We ran r2SCAN+rVV10 on a (101)-oriented surface of aluminum antimonate (AlSbO4) (space group P-421m, #113) and found that its surface energy is 1.72 J/m2.
We ran r2SCAN+rVV10 on the (01-12) surface of K3SbSe4 (space group R3c) and found that its surface energy is 0.38 J/m2.
When a (100)-oriented CrTc2O2F7 surface (space group C2/c, #15) is calculated with r2SCAN+U, the surface energy is 0.82 J/m2.
When a (100)-oriented Be2As2O7 surface (space group Cmmm, #65) is calculated with DFT (PBEsol), the surface energy is 0.46 J/m2.
We ran r2SCAN meta-GGA on the (110) surface of V2MnCo3Si2 (space group Pn-3m) and found that its surface energy is 2.36 J/m2.
When a (111)-oriented LaSbS surface (space group P4/nmm, #129) is calculated with r2SCAN+rVV10, the surface energy is 0.76 J/m2.
When the (201) surface of V4MnFe3 (space group P-4m2) is calculated with r2SCAN meta-GGA, the surface energy is 2.56 J/m2.
We ran r2SCAN meta-GGA on the (31-1) surface of Hf2Ti2C3 (space group C2/m) and found that its surface energy is 1.99 J/m2.
We ran r2SCAN meta-GGA on the (21-30) surface of FeN (space group P63mc) and found that its surface energy is 1.69 J/m2.
When a (111)-oriented Ti3CrCo4Si4 surface (space group Pmc21, #26) is calculated with r2SCAN meta-GGA, the surface energy is 2.36 J/m2.
When a (210)-oriented SrPtH3 surface (space group Pm-3m, #221) is calculated with r2SCAN meta-GGA, the surface energy is 0.60 J/m2.
When a (110)-oriented Na2Mg3Pb2 surface (space group Ibam, #72) is calculated with r2SCAN meta-GGA, the surface energy is 0.36 J/m2.
When a (11-22)-oriented Mn3FeTe6 surface (space group P-31c, #163) is calculated with r2SCAN meta-GGA (remark: perhaps lowered by a distortion), the surface energy is 0.32 J/m2.
We ran r2SCAN meta-GGA on the (112) surface of TiRh4Al3 (space group P4/mmm) and found that its surface energy is 1.91 J/m2.
We ran r2SCAN+rVV10 on a (211)-oriented Na3In3Sn5 surface (space group P-43m, #215) and found that its surface energy is 0.63 J/m2.
We ran r2SCAN meta-GGA on the (031) surface of Ba3CaO4 (space group Amm2) and found that its surface energy is 0.54 J/m2.